Calculated properties

According to PET-OMAD-S (machine-learned potential), a neutral Ti-on-Ru antisite in B2 TiRu [Pm-3m] (32-atom cell, Ti-rich) has an energy of formation of 0.4 eV.
According to PBEsol, neutral interstitial Ga (Ga_i) in Ga5AlAsSb5 [Pmm2] (relative to the pure elements, supercell of 24 atoms) (remark: doubtful) has an energy of formation of 1.3 eV.
At the PBEsol+D3 level, a neutral vacant Na site (VNa) (next to 4 Br and 2 Cl) in Na3Cl2Br [I4/mmm] (relative to the pure elements, supercell of 30 atoms) (remark: doubtful: it includes the strain energy of another functional's geometry) shows an energy of formation of 4.8 eV.
At the r2SCAN+D3(BJ) level, a neutral interstitial Cu atom (Cu_i) in monoclinic InTaO4 (relative to the pure elements, supercell of 24 atoms) shows an energy of formation of 4.3 eV.
At the PBEsol level, a neutral Si-on-Sn antisite in SiSn [P3m1] (36-atom cell, Si-rich) (remark: doubtful: it includes the strain energy of another functional's geometry) shows an energy of formation of 0.5 eV.
According to PET-OMat-S (machine-learned potential), a neutral interstitial B atom (B_i) in hcp Cu [P6_3/mmc] (relative to the pure elements, supercell of 36 atoms) has an energy of formation of 1.5 eV.
According to r2SCAN+D3(BJ)-ATM, a neutral vacant Se site (VSe) in LiCuIn2Se4 [I-4] (relative to the pure elements, supercell of 32 atoms) (remark: doubtful: it includes the strain energy of another functional's geometry) has an energy of formation of 2.5 eV.
According to RPBE, a neutral vacant Pd site (VPd) (next to 4 S) in PdSeS [P2_1/c] (relative to the pure elements, supercell of 24 atoms) (remark: doubtful: it includes the strain energy of another functional's geometry) has an energy of formation of 0.9 eV.
At the PBEsol level, a neutral vacant Sb site (VSb) (site 2 of 2) in In5P3Sb2 [Cm] (relative to the pure elements, supercell of 30 atoms) (remark: doubtful) shows an energy of formation of 1.9 eV.
At the MACE-MPA-0 (machine-learned potential) level, a neutral vacant N site (VN) in WMoN2 [P6_3/mmc] (relative to the pure elements, supercell of 32 atoms) shows an energy of formation of 1.5 eV.
At the TPSS level, a neutral H interstitial in HfRh3 [Pm-3m] (32-atom cell, Rh-rich) (remark: doubtful: it includes the strain energy of another functional's geometry) shows an energy of formation of -0.4 eV.
At the PET-MAD-S 1.6 (machine-learned potential) level, a neutral Se-on-Ga antisite (SeGa) (next to 1 Ga and 3 Se) in a sheet of Ga2TeSe (relative to the pure elements, supercell of 36 atoms) shows an energy of formation of 2.2 eV.
At the PBEsol level, a neutral vacant As site (VAs) in LiCoAs [P4/nmm] (relative to the pure elements, supercell of 24 atoms) shows an energy of formation of 2.9 eV.
According to RPBE, a neutral vacant Mn site (VMn) in a sheet of H2MnO2 (relative to the pure elements, supercell of 35 atoms) (remark: not the ground state) has an energy of formation of 0.9 eV.
According to r2SCAN, a neutral vacant S site (VS) in HP3-SiS2 (Si-rich limit, 24-atom supercell) has an energy of formation of 1.4 eV.
According to PBE, a neutral interstitial N atom (N_i) in TiCuAl4 [I-4m2] (relative to the pure elements, supercell of 24 atoms) has an energy of formation of -0.1 eV.
According to rev-vdW-DF2, a neutral Pt interstitial in TaPtSe4 [P-3m1] (24-atom cell, from the pure elements) has an energy of formation of 0.9 eV.
According to PET-OMAD-S (machine-learned potential), a neutral C vacancy (next to 2 Si and 2 Ta) in TiSiTaC3 [Imm2] (30-atom cell, from the pure elements) has an energy of formation of 1.3 eV.
At the LDA level, a neutral interstitial H atom (H_i) in HfZrSe2Te2 [P3m1] (relative to the pure elements, supercell of 24 atoms) (remark: doubtful: it includes the strain energy of another functional's geometry) shows an energy of formation of 0.5 eV.
At the PBE level, a neutral Pt-on-Ni antisite in L12 Pt3Ni [Pm-3m] (32-atom cell, Pt-rich) shows an energy of formation of 0.1 eV.
According to MACE-MPA-0 (machine-learned potential), a neutral vacant O site (VO) (site 1 of 6) in ZnSiO3 [Cm] (relative to the pure elements, supercell of 40 atoms) (remark: doubtful: the cells may differ in a second way, such as a distortion that only some of them made, so their differences needn't come from the stated change) has an energy of formation of 5.9 eV.
At the PBEsol level, a neutral In vacancy in InGa3P4 [R3m] (32-atom cell, from the pure elements) shows an energy of formation of 3.2 eV.
According to PBE, a neutral Pt interstitial in PtPdTe4 [P2/m] (24-atom cell, from the pure elements) (remark: doubtful: it includes the strain energy of another functional's geometry) has an energy of formation of 0.9 eV.
At the PBEsol level, a neutral vacant Si site (VSi) in TaSiAs [P4/nmm] (relative to the pure elements, supercell of 24 atoms) shows an energy of formation of 2.3 eV.